Compound, Symmetry, System, Functional, Result
CuZn4O5, I-4, temperature: 300, r2SCAN+U, share of the heat-carrying phonons' scattering that is by four-phonon collisions at 300 K by the Boltzmann equation in r2SCAN+U 18.0 %; free path beyond which half of the heat is carried at 300 K by the Boltzmann equation in r2SCAN+U 16.1 nm; rise in the lattice thermal conductivity in r2SCAN+U at 300 K with one isotope of each element 1.7 %
BaLu2MnO5, Pnma, temperature: 300, r2SCAN+U, share of the heat-carrying phonons' scattering that is by four-phonon collisions at 300 K by the Boltzmann equation in r2SCAN+U 5.7 %; free path beyond which half of the heat is carried at 300 K by the Boltzmann equation in r2SCAN+U 43.0 nm